Simulation summary

With r²SCAN+rVV10, we obtain for H<sub>2</sub>S adsorbed on H-terminated Si(100)-(2×1) with one H per dimer atom (molecular adsorption, coverage 0.85 nm⁻²) a minimum nonbonded S(ads)···H(surf) distance of 2.78 Å and a maximum change in S–H bond length upon adsorption of 0.002 Å. Calculations on adsorbed H<sub>2</sub>S on β-Si<sub>3</sub>N<sub>4</sub>(0001) terminated with 6.0 F plus 6.0 NH per nm² (molecular adsorption, coverage 0.67 nm⁻²) with r²SCAN+rVV10 yield a minimum nonbonded S(ads)···H(surf) distance of 2.71 Å and a maximum change in S–H bond length upon adsorption of 0.001 Å.